optB86b-vdW gives Ag$_{5}$La (#216) a computed energy band gap of 0.00 eV.
HISS predicts that C7H5NS5 (P-1) (-0.5% uniaxial strain along [100]) has a computed energy band gap of 1.96 eV.
optB88-vdW gives PbRuLaSi (#11) (uniaxial [010] strain of -1%) a computed energy band gap of 0.00 eV.
HSE06 predicts that wadsleyite (Mg2SiO4) (Imma) (+3.6% biaxial strain in the (001) plane) has a computed energy band gap of 6.24 eV. Measurements on unstrained Mg2SiO4 (forsterite, Pnma) find an optical gap of 7.5 eV (single crystal, onset of absorption, possibly excitonic, band gap may be higher, optical transmission).
LDA gives Al$_{6}$Se$_{3}$S$_{2}$ (#166) a computed energy band gap of 0.00 eV.
HSEsol gives Ag2In2STe3 (C2) a computed energy band gap of 0.95 eV.
HSE06 gives Sc4Tl4Te7Se (R3m) a computed energy band gap of 0.47 eV.
HSE06 gives Ca$_{2}$GeTe$_{4}$ (#11) a computed energy band gap of 0.60 eV.